Task: estimate the hybrid DFT (HSE06) result for BaAuCmSe3 [Cmcm].
Answer: calculated min. direct gap 2.18 eV and calculated band gap in the presence of spin-orbit coupling 1.94 eV

Task: estimate the DFT (r2SCAN) result for Y5Ga2Bi [I4/mcm, no. 140].
Answer: average volume per atom 27.1 A^3/atom

Task: estimate the DFT (r2SCAN) result for Mg5Pd2Sn2 [Cmce, no. 64].
Answer: nearest-neighbour Mg–Pd distance 2.53 Å and nearest-neighbour Mg–Sn distance 3.05 Å

Q: What does DFT (r2SCAN) give for YMgPd2As2 [P63/mmc]?
A: The unscreened plasma frequency is 4.44 eV, the RMS Fermi velocity is 7.85 ×10⁵ m/s, the ρλ is 20.1 ×10⁻¹⁶ Ω m², the smallest principal plasma frequency is 3.34 eV, the largest intraband plasma frequency is 6.08 eV and the figure of merit ρλ along the optimal transport axis is 11.1 ×10⁻¹⁶ Ω m².

Task: estimate the DFT (r2SCAN) result for Na3Cr3USe8 [R-3m, no. 166].
Answer: local magnetic moment on Cr 3.03 μB and local magnetic moment on U 1.90 μB

Task: estimate the DFT (r2SCAN) result for SrAu3Al3 [Pmmn, no. 59].
Answer: optical dielectric constant (real part, 633 nm) -12 and imaginary dielectric function ε_2(633 nm) 12

Task: estimate the DFT (r2SCAN) result for Ba21Al40 [P31m, no. 157].
Answer: imaginary part of the interband dielectric function at 0.5 eV 55, imaginary part of the interband dielectric function at 0.75 eV 50, imaginary part of the interband dielectric function at 1 eV 40, imaginary part of the interband dielectric function at 1.25 eV 30, imaginary part of the interband dielectric function at 1.5 eV 25 and imaginary part of the interband dielectric function at 2 eV 21

Q: What does DFT (r2SCAN) give for Ti3Ni2Pd [P4/mmm, no. 123]?
A: The imaginary part of the interband dielectric function at 0.5 eV is 134, the imaginary part of the interband dielectric function at 0.75 eV is 67, the imaginary part of the interband dielectric function at 1 eV is 38, the imaginary part of the interband dielectric function at 1.25 eV is 25, the imaginary part of the interband dielectric function at 1.5 eV is 15 and the imaginary part of the interband dielectric function at 2 eV is 12.

Q: What does DFT (r2SCAN) give for CaAu4Al2 [I4/mmm]?
A: The average volume per atom is 18.2 A^3/atom.

Q: What does DFT (r2SCAN) give for BaPd2GeSb [P4/nmm, no. 129]?
A: The density of electronic states at ε_F is 0.53 per eV per atom.

Task: estimate the r2SCAN+rVV10 result for USn2S5 [C2/c, no. 15].
Answer: nearest-neighbour U–S distance 2.54 Å and nearest-neighbour Sn–S distance 2.65 Å

Task: estimate the DFT (r2SCAN) result for cubic pyrochlore Ca2Ta2O7.
Answer: m_e* 0.85 m₀